First-principles data

reconstructed a-SiO₂ surface with F, one impact of a neutral 25 eV Kr atom, incident along the normal, aimed at a point 0.1 Å from the highest Si atom, on a line that passes 0.89 Å from F 0.8 Å above the top and 0.10 Å from Si 0.4 Å below the top, slab at 0 K by r²SCAN (remark: not checked against measurements; one trajectory, not a mean; a learned potential made the glass) => lasting energy change (of the relaxed slab and whatever left it, at rest, over the untouched slab and the free projectile) 5.54 eV